Crystal & Symmetry & Method & Remark & Result \\
\hline
Ta$_2$Be & I4/mcm & PBEsol & not checked against measurements & aa component of the squared intraband plasma frequency, (ħω_p,aa)² 15.4 eV²; (ħω_p,c)² 27.0 eV² \\
V$_2$GaC MAX phase & - & RPBE & not checked against measurements & aa component of the squared intraband plasma frequency, (ħω_p,aa)² 17.5 eV²; (ħω_p,c)² 8.18 eV² \\
A15 Mo3Ge & Pm-3n & RPBE & not checked against measurements & (ħω_p)² 30.1 eV² \\
NiAs-type NiBi & - & PBEsol & not checked against measurements & aa component of the squared intraband plasma frequency, (ħω_p,aa)² 46.1 eV²; (ħω_p,c)² 33.4 eV² \\
Nb2B3 & Cmcm & r2SCAN & not checked against measurements & aa component of the squared intraband plasma frequency, (ħω_p,aa)² 32.4 eV²; squared Drude plasma frequency (ħω_p)² along b 23.1 eV²; (ħω_p,c)² 40.8 eV² \\
B27-TiB & - & r2SCAN & not checked against measurements & aa component of the squared intraband plasma frequency, (ħω_p,aa)² 11.3 eV²; squared Drude plasma frequency (ħω_p)² along b 35.3 eV²; (ħω_p,c)² 13.6 eV² \\
Rh & Fm-3m & r2SCAN+SOC & not checked against measurements & (ħω_p)² 100 eV² \\
YNi4B & P6/mmm & RPBE & not checked against measurements & aa component of the squared intraband plasma frequency, (ħω_p,aa)² 6.84 eV²; (ħω_p,c)² 21.0 eV² \\
B19 AuCd & - & r2SCAN & not checked against measurements & aa component of the squared intraband plasma frequency, (ħω_p,aa)² 85.0 eV²; squared Drude plasma frequency (ħω_p)² along b 77.8 eV²; (ħω_p,c)² 75.9 eV² \\